At the HSE06 hybrid DFT level, a complex of N substituting for O and Nb substituting for Hf (N$_{\mathrm{O}}$–Nb$_{\mathrm{Hf}}$) in monoclinic HfO$_{2}$ (P2$_{1}$/c) (charge +1, spin 1/2, on the O site with 3 Hf at a mean 2.08 Å, about C1 symmetry, nucleus: O with 3 Hf at 2.04 to 2.13 Å, 2.79 Å from the atom with the most spin) (remark: this charge is never the stable one) shows an isotropic part of the ¹⁷O hyperfine tensor of -6.21 MHz, an axial component of the ¹⁷O hyperfine tensor, (A∥ − A$_{iso}$)/2 of -4.08 MHz, a Voronoi spin population of the atom of 0.023 electrons, a s-orbital spin population in the atom's PAW sphere of 0.001 electrons and a local p-channel spin population (PAW-sphere projection) of 0.020 electrons.